Calculated properties

1. zincite (ZnO), Co interstitial migration, path: the lowest for long-range travel within one plane, charge +2: HSE06 (remark: a doubtful electronic state; not checked against measurements) migration barrier 0.70 eV
2. zinc-blende SiC, Ti interstitial migration, path: the lowest for long-range travel, charge +4: HSE06 (remark: not checked against measurements) migration barrier 3.65 eV, migration volume (positive if pressure raises the barrier) 0.5 Å³, slope of the migration barrier with tensile biaxial strain in the (001) plane -9 meV/%, slope of the migration barrier with tensile strain under uniaxial stress along [110] (minimum over orientations) -85 meV/%, slope of the migration barrier with tensile strain under uniaxial stress along [110] (maximum over orientations) 75 meV/%
3. the Ti vacancy on Si/Ti-terminated C49 TiSi2(001), ideal cut: RPBE (remark: the same calculation in r2SCAN missed its lab check on pure metals' adatoms; a lower path may exist; a lower form of the defect may exist; uses lower magnetic states in which it wasn't relaxed; this ideal face wouldn't be stable in equilibrium) migration barrier (along [100]) 2.22 eV
4. diffusion of the Ni self-interstitial in bulk NiSi2: PBEsol (remark: the same calculation in r2SCAN missed its lab check; a path might leave an antisite behind) migration barrier 1.60 eV
5. baddeleyite-type HfO₂, Fe interstitial migration, path: the lowest for long-range travel, charge +3: HSE06 (remark: a change of spin could lower the barrier; not checked against measurements) migration barrier 3.32 eV
6. monoclinic ZrO₂ in P2₁/c, Nb–vacancy pair moving on the Zr sublattice, path: the lowest for long-range travel along one line, charge -3: HSE06 (remark: not checked against measurements) migration barrier 3.17 eV
7. α-Ti in P6₃/mmc, H interstitial migration, path: the lowest for long-range travel: RPBE migration barrier 0.46 eV
8. TiB₂ in P6/mmm, Mo interstitial migration: optB86b-vdW on r2SCAN geometries (remark: not checked against measurements) migration barrier (within the (001) plane) 1.00 eV, migration barrier (in all three dimensions) 1.96 eV, energy of the true interstitial above the lowest form, where it takes a host atom's site 0.26 eV, migration barrier as a true interstitial, never resting on a host atom's site 0.74 eV
9. CoSi₂ in Fm3̄m, Sn interstitial migration: RPBE on r2SCAN geometries (remark: not checked against measurements) migration barrier (in all three dimensions) 2.48 eV, solution energy at the highest saddle (against bulk Sn) 5.49 eV
10. Al₂Cu in I4/mcm, Mn diffusion by exchange with a vacancy, substitutional on the Al site, paired with V_Al: RPBE on r2SCAN geometries (remark: not checked against measurements; an upper bound; activation energies built on it missed their lab check) migration barrier (within the (110) plane) 0.85 eV, upper bound on the migration barrier (in all three dimensions) 1.34 eV, top of the highest hop in which the guest moves (above the lowest guest-vacancy pair) 0.80 eV
11. MnP-type NiSi, Nb–vacancy pair moving on the Ni sublattice, path: the lowest for long-range travel along one line: r2SCAN (remark: not checked against measurements) migration barrier 1.95 eV
12. TaN in P6̄m2, Si diffusion by exchange with a vacancy, substitutional on the N site, paired with V_N: optB86b-vdW on r2SCAN geometries (remark: not checked against measurements; activation energies built on it missed their lab check) migration barrier (within the (001) plane) 4.21 eV, upper bound on the migration barrier (in all three dimensions) 7.16 eV, top of the highest hop in which the guest moves (above the lowest guest-vacancy pair) 2.91 eV